Simulation summary

1. h-BN in P63/mmc, Mg on B's site next to N on B's site, at the measured lattice, charge 0, spin 1/2, about C1 symmetry: HSE06 hybrid DFT summed spin population Σρ(B) 0.12 electrons, summed spin population Σρ(Mg) 0.01 electrons, summed spin population Σρ(N) 0.87 electrons